First-principles data

brownmillerite Sr2In2O5 by r2SCAN meta-GGA => lattice thermal conductivity along the a axis at room temperature from the Boltzmann transport equation with r2SCAN 2.37 W/mK, phonon thermal conductivity along b at room temperature from r²SCAN Boltzmann transport calculations 2.50 W/mK, r2SCAN BTE lattice thermal conductivity along c at room temperature 2.61 W/mK, Λ at κ_cum/κ_L = 0.5 (r2SCAN phonon BTE, 300 K) 29.3 nm, average LTC at room temperature excluding isotope scattering, from r2SCAN Boltzmann transport calculations 2.50 W/mK, relative weight of four-phonon processes in the scattering of heat-conducting phonons at room temperature (r2SCAN Boltzmann transport) 8.3 %
tetragonal Ba3Sn2O7 in I4/mmm, #139 by r2SCAN meta-GGA => lattice thermal conductivity along the a axis at room temperature from the Boltzmann transport equation with r2SCAN 6.26 W/mK, phonon thermal conductivity along b at room temperature from r²SCAN Boltzmann transport calculations 6.26 W/mK, r2SCAN BTE lattice thermal conductivity along c at room temperature 3.35 W/mK, Λ at κ_cum/κ_L = 0.5 (r2SCAN phonon BTE, 300 K) 34.5 nm, average LTC at room temperature excluding isotope scattering, from r2SCAN Boltzmann transport calculations 5.32 W/mK, relative weight of four-phonon processes in the scattering of heat-conducting phonons at room temperature (r2SCAN Boltzmann transport) 9.1 %
monoclinic Ba2Sn3O8 in C2/m, #12 by r2SCAN meta-GGA => lattice thermal conductivity along the a axis at room temperature from the Boltzmann transport equation with r2SCAN 5.23 W/mK, phonon thermal conductivity along b at room temperature from r²SCAN Boltzmann transport calculations 6.49 W/mK, r2SCAN BTE lattice thermal conductivity along c at room temperature 8.00 W/mK, Λ at κ_cum/κ_L = 0.5 (r2SCAN phonon BTE, 300 K) 61.9 nm, average LTC at room temperature excluding isotope scattering, from r2SCAN Boltzmann transport calculations 6.62 W/mK, relative weight of four-phonon processes in the scattering of heat-conducting phonons at room temperature (r2SCAN Boltzmann transport) 3.6 %
monoclinic AgCuIn2Te2S2 in C2, #5 by r2SCAN+rVV10 => lattice thermal conductivity along the a axis at room temperature from the Boltzmann transport equation with r2SCAN 1.62 W/mK, phonon thermal conductivity along b at room temperature from r²SCAN Boltzmann transport calculations 1.28 W/mK, r2SCAN BTE lattice thermal conductivity along c at room temperature 1.87 W/mK, Λ at κ_cum/κ_L = 0.5 (r2SCAN phonon BTE, 300 K) 43.2 nm, average LTC at room temperature excluding isotope scattering, from r2SCAN Boltzmann transport calculations 1.63 W/mK, relative weight of four-phonon processes in the scattering of heat-conducting phonons at room temperature (r2SCAN Boltzmann transport) 23.7 %
cubic Ge3P4 in P-43m, #215 by r2SCAN meta-GGA => lattice thermal conductivity along the a axis at room temperature from the Boltzmann transport equation with r2SCAN 24.62 W/mK, phonon thermal conductivity along b at room temperature from r²SCAN Boltzmann transport calculations 24.62 W/mK, r2SCAN BTE lattice thermal conductivity along c at room temperature 24.62 W/mK, Λ at κ_cum/κ_L = 0.5 (r2SCAN phonon BTE, 300 K) 102.7 nm, average LTC at room temperature excluding isotope scattering, from r2SCAN Boltzmann transport calculations 29.89 W/mK, relative weight of four-phonon processes in the scattering of heat-conducting phonons at room temperature (r2SCAN Boltzmann transport) 6.9 %
monoclinic La2S3 in P21/m, #11 by r2SCAN meta-GGA => lattice thermal conductivity along the a axis at room temperature from the Boltzmann transport equation with r2SCAN 1.67 W/mK, phonon thermal conductivity along b at room temperature from r²SCAN Boltzmann transport calculations 2.96 W/mK, r2SCAN BTE lattice thermal conductivity along c at room temperature 1.98 W/mK, Λ at κ_cum/κ_L = 0.5 (r2SCAN phonon BTE, 300 K) 24.8 nm, average LTC at room temperature excluding isotope scattering, from r2SCAN Boltzmann transport calculations 2.25 W/mK, relative weight of four-phonon processes in the scattering of heat-conducting phonons at room temperature (r2SCAN Boltzmann transport) 5.1 % [lab value: La2S3 (γ, Th3P4-defect structure, I-43d): thermal conductivity 2.3 W/(m K)]
K2CuNbS4 in Fddd by r2SCAN+rVV10 => lattice thermal conductivity along the a axis at room temperature from the Boltzmann transport equation with r2SCAN 1.62 W/mK, phonon thermal conductivity along b at room temperature from r²SCAN Boltzmann transport calculations 0.62 W/mK, r2SCAN BTE lattice thermal conductivity along c at room temperature 0.48 W/mK, Λ at κ_cum/κ_L = 0.5 (r2SCAN phonon BTE, 300 K) 6.8 nm, average LTC at room temperature excluding isotope scattering, from r2SCAN Boltzmann transport calculations 0.91 W/mK, relative weight of four-phonon processes in the scattering of heat-conducting phonons at room temperature (r2SCAN Boltzmann transport) 18.8 %
langasite-type Ba3Zn3(TeO6)(PO4)2 by r2SCAN meta-GGA => lattice thermal conductivity along the a axis at room temperature from the Boltzmann transport equation with r2SCAN 1.25 W/mK, phonon thermal conductivity along b at room temperature from r²SCAN Boltzmann transport calculations 1.25 W/mK, r2SCAN BTE lattice thermal conductivity along c at room temperature 2.14 W/mK, Λ at κ_cum/κ_L = 0.5 (r2SCAN phonon BTE, 300 K) 26.1 nm, average LTC at room temperature excluding isotope scattering, from r2SCAN Boltzmann transport calculations 1.56 W/mK, relative weight of four-phonon processes in the scattering of heat-conducting phonons at room temperature (r2SCAN Boltzmann transport) 15.7 %
trigonal Bi2In4Se9 in P-3c1, #165 by r2SCAN meta-GGA => lattice thermal conductivity along the a axis at room temperature from the Boltzmann transport equation with r2SCAN 0.87 W/mK, phonon thermal conductivity along b at room temperature from r²SCAN Boltzmann transport calculations 0.87 W/mK, r2SCAN BTE lattice thermal conductivity along c at room temperature 1.09 W/mK, Λ at κ_cum/κ_L = 0.5 (r2SCAN phonon BTE, 300 K) 22.1 nm, average LTC at room temperature excluding isotope scattering, from r2SCAN Boltzmann transport calculations 0.95 W/mK, relative weight of four-phonon processes in the scattering of heat-conducting phonons at room temperature (r2SCAN Boltzmann transport) 8.7 %
La3AlS6 in Cmc21 by r2SCAN meta-GGA => lattice thermal conductivity along the a axis at room temperature from the Boltzmann transport equation with r2SCAN 3.01 W/mK, phonon thermal conductivity along b at room temperature from r²SCAN Boltzmann transport calculations 2.40 W/mK, r2SCAN BTE lattice thermal conductivity along c at room temperature 3.50 W/mK, Λ at κ_cum/κ_L = 0.5 (r2SCAN phonon BTE, 300 K) 73.6 nm, average LTC at room temperature excluding isotope scattering, from r2SCAN Boltzmann transport calculations 2.98 W/mK, relative weight of four-phonon processes in the scattering of heat-conducting phonons at room temperature (r2SCAN Boltzmann transport) 4.3 %
monoclinic GeSi2Se6 in C2/c, #15 by r2SCAN+rVV10 => lattice thermal conductivity along the a axis at room temperature from the Boltzmann transport equation with r2SCAN 2.09 W/mK, phonon thermal conductivity along b at room temperature from r²SCAN Boltzmann transport calculations 1.56 W/mK, r2SCAN BTE lattice thermal conductivity along c at room temperature 1.70 W/mK, Λ at κ_cum/κ_L = 0.5 (r2SCAN phonon BTE, 300 K) 31.0 nm, average LTC at room temperature excluding isotope scattering, from r2SCAN Boltzmann transport calculations 1.83 W/mK, relative weight of four-phonon processes in the scattering of heat-conducting phonons at room temperature (r2SCAN Boltzmann transport) 12.9 %
rock-salt MnO in Fm-3m by r2SCAN+rVV10 (remark: without scattering by spins) => lattice thermal conductivity along the a axis at room temperature from the Boltzmann transport equation with r2SCAN 11.80 W/mK, phonon thermal conductivity along b at room temperature from r²SCAN Boltzmann transport calculations 11.80 W/mK, r2SCAN BTE lattice thermal conductivity along c at room temperature 11.80 W/mK, average LTC at room temperature excluding isotope scattering, from r2SCAN Boltzmann transport calculations 11.80 W/mK, max. principal κ_L (300 K, BTE, r2SCAN) 11.80 W/mK [lab value: thermal conductivity 0.1 W/(cm K) (single crystal, 310 K, Verneuil-grown, unannealed)]
rhombohedral ordered In0.5Ga0.5As0.5P0.5 in R3m, #160 by r2SCAN meta-GGA => lattice thermal conductivity along the a axis at room temperature from the Boltzmann transport equation with r2SCAN 21.77 W/mK, phonon thermal conductivity along b at room temperature from r²SCAN Boltzmann transport calculations 21.77 W/mK, r2SCAN BTE lattice thermal conductivity along c at room temperature 21.10 W/mK, Λ at κ_cum/κ_L = 0.5 (r2SCAN phonon BTE, 300 K) 283.4 nm, average LTC at room temperature excluding isotope scattering, from r2SCAN Boltzmann transport calculations 21.73 W/mK, relative weight of four-phonon processes in the scattering of heat-conducting phonons at room temperature (r2SCAN Boltzmann transport) 13.0 %
enargite-type Cu3PS4 by r2SCAN meta-GGA => lattice thermal conductivity along the a axis at room temperature from the Boltzmann transport equation with r2SCAN 4.39 W/mK, phonon thermal conductivity along b at room temperature from r²SCAN Boltzmann transport calculations 4.17 W/mK, r2SCAN BTE lattice thermal conductivity along c at room temperature 5.86 W/mK, Λ at κ_cum/κ_L = 0.5 (r2SCAN phonon BTE, 300 K) 144.7 nm, average LTC at room temperature excluding isotope scattering, from r2SCAN Boltzmann transport calculations 4.83 W/mK, relative weight of four-phonon processes in the scattering of heat-conducting phonons at room temperature (r2SCAN Boltzmann transport) 12.8 %
orthorhombic RbGe3As3 in Pnma, #62 by r2SCAN+rVV10 => lattice thermal conductivity along the a axis at room temperature from the Boltzmann transport equation with r2SCAN 1.20 W/mK, phonon thermal conductivity along b at room temperature from r²SCAN Boltzmann transport calculations 5.69 W/mK, r2SCAN BTE lattice thermal conductivity along c at room temperature 0.43 W/mK, Λ at κ_cum/κ_L = 0.5 (r2SCAN phonon BTE, 300 K) 17.6 nm, average LTC at room temperature excluding isotope scattering, from r2SCAN Boltzmann transport calculations 2.55 W/mK, relative weight of four-phonon processes in the scattering of heat-conducting phonons at room temperature (r2SCAN Boltzmann transport) 11.0 %
orthorhombic Mg2TaN3 in Cmc21, #36 by r2SCAN meta-GGA => lattice thermal conductivity along the a axis at room temperature from the Boltzmann transport equation with r2SCAN 31.35 W/mK, phonon thermal conductivity along b at room temperature from r²SCAN Boltzmann transport calculations 32.20 W/mK, r2SCAN BTE lattice thermal conductivity along c at room temperature 37.55 W/mK, Λ at κ_cum/κ_L = 0.5 (r2SCAN phonon BTE, 300 K) 184.6 nm, average LTC at room temperature excluding isotope scattering, from r2SCAN Boltzmann transport calculations 34.43 W/mK, relative weight of four-phonon processes in the scattering of heat-conducting phonons at room temperature (r2SCAN Boltzmann transport) 2.3 %
hexagonal Na2Se2 in P63/mmc, #194 by r2SCAN meta-GGA => lattice thermal conductivity along the a axis at room temperature from the Boltzmann transport equation with r2SCAN 1.38 W/mK, phonon thermal conductivity along b at room temperature from r²SCAN Boltzmann transport calculations 1.38 W/mK, r2SCAN BTE lattice thermal conductivity along c at room temperature 0.96 W/mK, Λ at κ_cum/κ_L = 0.5 (r2SCAN phonon BTE, 300 K) 8.2 nm, average LTC at room temperature excluding isotope scattering, from r2SCAN Boltzmann transport calculations 1.25 W/mK, relative weight of four-phonon processes in the scattering of heat-conducting phonons at room temperature (r2SCAN Boltzmann transport) 13.8 %
trigonal ordered MoSe0.5S1.5 in P3m1, #156 by r2SCAN+rVV10 => lattice thermal conductivity along the a axis at room temperature from the Boltzmann transport equation with r2SCAN 82.01 W/mK, phonon thermal conductivity along b at room temperature from r²SCAN Boltzmann transport calculations 82.01 W/mK, r2SCAN BTE lattice thermal conductivity along c at room temperature 1.80 W/mK, Λ at κ_cum/κ_L = 0.5 (r2SCAN phonon BTE, 300 K) 149.5 nm, average LTC at room temperature excluding isotope scattering, from r2SCAN Boltzmann transport calculations 64.17 W/mK, relative weight of four-phonon processes in the scattering of heat-conducting phonons at room temperature (r2SCAN Boltzmann transport) 1.8 %
La3In2Ga3O12 in Ia-3d by r2SCAN meta-GGA => lattice thermal conductivity along the a axis at room temperature from the Boltzmann transport equation with r2SCAN 7.59 W/mK, phonon thermal conductivity along b at room temperature from r²SCAN Boltzmann transport calculations 7.59 W/mK, r2SCAN BTE lattice thermal conductivity along c at room temperature 7.59 W/mK, Λ at κ_cum/κ_L = 0.5 (r2SCAN phonon BTE, 300 K) 129.2 nm, average LTC at room temperature excluding isotope scattering, from r2SCAN Boltzmann transport calculations 7.63 W/mK, relative weight of four-phonon processes in the scattering of heat-conducting phonons at room temperature (r2SCAN Boltzmann transport) 3.3 %
cubic ordered InAs0.75P0.25 in P-43m, #215 by r2SCAN+rVV10 => lattice thermal conductivity along the a axis at room temperature from the Boltzmann transport equation with r2SCAN 29.28 W/mK, phonon thermal conductivity along b at room temperature from r²SCAN Boltzmann transport calculations 29.28 W/mK, r2SCAN BTE lattice thermal conductivity along c at room temperature 29.28 W/mK, Λ at κ_cum/κ_L = 0.5 (r2SCAN phonon BTE, 300 K) 713.0 nm, average LTC at room temperature excluding isotope scattering, from r2SCAN Boltzmann transport calculations 29.34 W/mK, relative weight of four-phonon processes in the scattering of heat-conducting phonons at room temperature (r2SCAN Boltzmann transport) 33.3 %
rhombohedral Bi2Te3 in R-3m, #166 by r2SCAN+rVV10 => lattice thermal conductivity along the a axis at room temperature from the Boltzmann transport equation with r2SCAN 2.20 W/mK, phonon thermal conductivity along b at room temperature from r²SCAN Boltzmann transport calculations 2.20 W/mK, r2SCAN BTE lattice thermal conductivity along c at room temperature 0.75 W/mK, Λ at κ_cum/κ_L = 0.5 (r2SCAN phonon BTE, 300 K) 23.5 nm, average LTC at room temperature excluding isotope scattering, from r2SCAN Boltzmann transport calculations 1.72 W/mK, relative weight of four-phonon processes in the scattering of heat-conducting phonons at room temperature (r2SCAN Boltzmann transport) 8.8 % [lab value: thermal conductivity 2 W/(m K) (single crystal, 2.3e+19 carriers per cm³, in the basal plane, 300 K, n-type), thermal conductivity 0.7 W/(m K) (rhombohedral, along c, approximate value)]
NaScSi2O6 in C2/c by r2SCAN meta-GGA => lattice thermal conductivity along the a axis at room temperature from the Boltzmann transport equation with r2SCAN 3.92 W/mK, phonon thermal conductivity along b at room temperature from r²SCAN Boltzmann transport calculations 3.75 W/mK, r2SCAN BTE lattice thermal conductivity along c at room temperature 6.55 W/mK, Λ at κ_cum/κ_L = 0.5 (r2SCAN phonon BTE, 300 K) 10.2 nm, average LTC at room temperature excluding isotope scattering, from r2SCAN Boltzmann transport calculations 4.75 W/mK, relative weight of four-phonon processes in the scattering of heat-conducting phonons at room temperature (r2SCAN Boltzmann transport) 13.6 %
ZnSe by r2SCAN meta-GGA => lattice thermal conductivity along the a axis at room temperature from the Boltzmann transport equation with r2SCAN 19.69 W/mK, phonon thermal conductivity along b at room temperature from r²SCAN Boltzmann transport calculations 19.69 W/mK, r2SCAN BTE lattice thermal conductivity along c at room temperature 19.69 W/mK, Λ at κ_cum/κ_L = 0.5 (r2SCAN phonon BTE, 300 K) 115.8 nm, average LTC at room temperature excluding isotope scattering, from r2SCAN Boltzmann transport calculations 20.91 W/mK, relative weight of four-phonon processes in the scattering of heat-conducting phonons at room temperature (r2SCAN Boltzmann transport) 16.0 % [lab value: thermal conductivity 0.19 W/(cm K) (300 K, lattice part)]
orthorhombic Hg2BeTe3 in Cmc21, #36 by r2SCAN+rVV10 => lattice thermal conductivity along the a axis at room temperature from the Boltzmann transport equation with r2SCAN 0.64 W/mK, phonon thermal conductivity along b at room temperature from r²SCAN Boltzmann transport calculations 0.73 W/mK, r2SCAN BTE lattice thermal conductivity along c at room temperature 0.78 W/mK, Λ at κ_cum/κ_L = 0.5 (r2SCAN phonon BTE, 300 K) 58.1 nm, average LTC at room temperature excluding isotope scattering, from r2SCAN Boltzmann transport calculations 0.72 W/mK, relative weight of four-phonon processes in the scattering of heat-conducting phonons at room temperature (r2SCAN Boltzmann transport) 31.5 %